| crystal | symmetry | method | incompressibility [GPa] | measured |
|---|---|---|---|---|
| Ni6GaTe2 | No. 107 | r2SCAN | 124 | - |
| HfZr2N | No. 20 | r2SCAN | 149 | - |
| Hf4Pd | No. 139 | r2SCAN | 117 | - |
| V5Se4 | No. 87 | PBEsol | 128 | - |
| V2GaC | No. 194 | r2SCAN | 189 | - |
| pyrochlore La2Hf2O7 | No. 227 | r2SCAN | 176 | - |
| Sr3(AsO4)2 | No. 166 | r2SCAN+rVV10 | 97 | - |
| Pt3In7 | Im-3m | r2SCAN | 103 | - |
| Sc5HfN5 | No. 12 | r2SCAN | 193 | - |
| La3AlO6 | No. 36 | r2SCAN | 125 | - |
| Cu3Ga | No. 194 | r2SCAN | 150 | - |
| TlPbBi | No. 36 | r2SCAN | 30 | - |
| HfMnGe | Pnma | r2SCAN | 129 | - |
| tetragonal NaNbO3 | P4/mbm | r2SCAN | 147 | NaNbO3 (Pbcm): bulk modulus = 157.5 GPa (298 K) |
| alpha-SeO2 | - | r2SCAN+rVV10 | 32 | - |
| La3CS2 | Fddd | r2SCAN | 87 | - |
| BaTe2 | I4/mcm | r2SCAN | 31 | - |
| LaY2Au3 | No. 11 | r2SCAN | 81 | - |
| Cu2MoO5 | No. 12 | r2SCAN | 64 | - |
| SiTe | Cmc21 | r2SCAN+rVV10 | 28 | - |
| Fe3Si | Fm-3m | r2SCAN | 176 | - |
| Sc3GeN2 | No. 194 | r2SCAN | 150 | - |
| ZrTi2O | No. 65 | r2SCAN | 152 | - |
| half-Heusler YPdBi | No. 216 | r2SCAN | 87 | - |